Calculated properties

Ba2Ta2O7 [Cmcm]; HSE06; κ-weighted median phonon MFP (HSE06, BTE, 300 K) 6.5 nm; average isotopically pure lattice thermal conductivity at 300 K (BTE, HSE06) 3.37 W m⁻¹ K⁻¹; four-phonon scattering fraction for heat-carrying phonons at 300 K (BTE, HSE06) 7.8 %
MnGa2S4 [I-4]; HSE06; κ-weighted median phonon MFP (HSE06, BTE, 300 K) 128.6 nm; four-phonon scattering fraction for heat-carrying phonons at 300 K (BTE, HSE06) 10.0 %